Simulation summary

According to r2SCAN, TiMoHfO9 (titanium molybdenum hafnium oxide) in P4mm, #99 (lattice parameters set to TiMoIrO9 values) has a DOS near E_F (about ±0.4 eV) of 0.307 states/eV per atom, a spin polarization P close to the Fermi level of -82.86 % and a max. atomic spin moment m_s of 1.303 μB.

According to PBEsol, Sn2Cr3S8 in C2/m (on the lattice of Sn2Cr3Se8) has a DOS near E_F (about ±0.4 eV) of 0.403 states/eV per atom, a spin polarization P close to the Fermi level of 34.45 % and a max. atomic spin moment m_s of 2.627 μB.

According to r2SCAN, Si5Te6 in C2/m, #12 has a DOS near E_F (about ±0.4 eV) of 0.383 states/eV per atom.

According to optB88-vdW, the Au-Ag-In compound Au7Ag2In2 in Immm, #71 has a DOS near E_F (about ±0.4 eV) of 0.302 states/eV per atom.

At the PBEsol level, Rh4Ni3PtGe4 in P-43m (at 9 GPa) shows a DOS near E_F (about ±0.4 eV) of 0.430 states/eV per atom.

At the optB88-vdW level, YSi3 (yttrium silicide) in I4/mmm, #139 shows a DOS near E_F (about ±0.4 eV) of 0.363 states/eV per atom.

According to HSE06, B3 titanium mononitride has a DOS near E_F (about ±0.4 eV) of 0.287 states/eV per atom.

According to HSE06, ordered PtS1.5Te0.5 in P-1, #2 (pressurized to 2 GPa) has a DOS near E_F (about ±0.4 eV) of 0.141 states/eV per atom.

At the rev-vdW-DF2 level, HfVSe4 in P21/m (spins alternating (010) planes) shows a DOS near E_F (about ±0.4 eV) of 0.573 states/eV per atom, a max. atomic spin moment m_s of 0.000 μB and a total energy referenced to the ferromagnetically initialised calculation of 56.39 meV per V atom.

At the r2SCAN level, Hf2ZrNbO8 (hafnium zirconium niobium oxide) in P-42m, #111 shows a DOS near E_F (about ±0.4 eV) of 0.405 states/eV per atom.

At the vdW-DF-C09 level, paramontroseite vanadium(IV) oxide ((010) in-plane biaxial strain of -2.4%) shows a DOS near E_F (about ±0.4 eV) of 0.514 states/eV per atom, a spin polarization P close to the Fermi level of 86.21 % and a max. atomic spin moment m_s of 0.985 μB.

At the WC level, TaW4MoAs6 (tantalum tungsten molybdenum arsenide) in P3m1, #156 shows a DOS near E_F (about ±0.4 eV) of 0.992 states/eV per atom.

At the WC level, Ni7Ge2Si2 in P3m1, #156 (pressurized to 3 GPa) shows a DOS near E_F (about ±0.4 eV) of 0.516 states/eV per atom.

According to PBEsol, SrPtSbAs in P21/m has a DOS near E_F (about ±0.4 eV) of 0.340 states/eV per atom and an energy relative to the ordered Amm2 structure of 2.988 meV atom⁻¹.

According to rSCAN, the Sr-Pt-Pb compound SrPtPb in P213, #198 ((001) in-plane biaxial strain of -1.5%) has a DOS near E_F (about ±0.4 eV) of 0.486 states/eV per atom.

According to PBEsol, Zr3Sb (zirconium antimonide) in I-4, #82 has a DOS near E_F (about ±0.4 eV) of 0.886 states/eV per atom.

At the r2SCAN level, Sc6Zr3SO2 in C2/m, #12 shows a DOS near E_F (about ±0.4 eV) of 0.863 states/eV per atom.

At the HSE06 level, LiScPdGe (lithium scandium palladium germanide) in P-43m, #215 ((111) in-plane biaxial strain of -1.5%) shows a DOS near E_F (about ±0.4 eV) of 0.341 states/eV per atom.

At the r2SCAN+rVV10 level, Sn2As2Se5 in P-3m1 (P-3m1 order with 0% unlike pairs) shows a DOS near E_F (about ±0.4 eV) of 0.385 states/eV per atom and an energy per atom referenced to the P-3m1-ordered phase with 29% unlike pairs of 31.97 meV atom⁻¹.

At the vdW-DF2 level, Hf2Sn3Se10 (hafnium tin selenide) in C2/m, #12 shows a DOS near E_F (about ±0.4 eV) of 0.270 states/eV per atom.

At the vdW-DF-C09 level, ordered Au2Sn0.5Ge0.5Sb in Cmmm, #65 shows a DOS near E_F (about ±0.4 eV) of 0.429 states/eV per atom.

According to PBEsol, ZrPdSb (zirconium palladium antimonide) in Pnma, #62 has a DOS near E_F (about ±0.4 eV) of 0.501 states/eV per atom.

At the PBEsol level, the Pt-Ni compound Pt7Ni3 in C2/m, #12 ((010)-layered antiferromagnetic order) shows a DOS near E_F (about ±0.4 eV) of 1.611 states/eV per atom, a max. atomic spin moment m_s of 0.552 μB and an energy with respect to the ferromagnetically initialized state of 13.12 meV per Ni atom.

According to PBEsol, the Cr-W-Re compound Cr3W6Re2 in C2/m, #12 has a DOS near E_F (about ±0.4 eV) of 0.865 states/eV per atom, a Hill-averaged shear modulus G_H of 137.5 GPa, an E_Hill of 360.3 GPa, an isotropic Poisson ratio (VRH) of 0.310, a v_L (polycrystal) of 5.411 km s⁻¹ and a polycrystalline shear wave velocity of 2.836 km s⁻¹.

According to rMS-RPBEl, AgTiTe2 (silver titanium telluride) in Cm, #8 has a DOS near E_F (about ±0.4 eV) of 0.672 states/eV per atom.

At the PBEsol level, MgIr2N6 (magnesium iridium nitride) in Cmmm, #65 shows a DOS near E_F (about ±0.4 eV) of 0.583 states/eV per atom.

According to r2SCAN+D3(BJ), Hf3TaS2Te5Se in Pm, #6 ((010) in-plane biaxial strain of +1.5%) has a DOS near E_F (about ±0.4 eV) of 0.373 states/eV per atom, an elastic strain energy of 2.625 meV atom⁻¹ and an average in-plane normal stress (+ tensile, − compressive) of 0.972 GPa.

According to r2SCAN+D3(BJ)-ATM, Ca5Ir3S12 in P-62m has a DOS near E_F (about ±0.4 eV) of 0.619 states/eV per atom.

According to BEEF-vdW, Ta11W in Cmmm has a DOS near E_F (about ±0.4 eV) of 1.234 states/eV per atom.

According to LDA, Fe2Pd3 in Cmcm (spins parallel) has a DOS near E_F (about ±0.4 eV) of 0.920 states/eV per atom, a spin polarization P close to the Fermi level of -54.80 % and a max. atomic spin moment m_s of 2.858 μB.

According to LDA, WSn2S4Se2 in P-1 (P-1 order) has a DOS near E_F (about ±0.4 eV) of 0.238 states/eV per atom.

According to HISS, the Pd-Ag-Sn compound Pd15AgSn4 in P4/mmm, #123 has a DOS near E_F (about ±0.4 eV) of 0.344 states/eV per atom.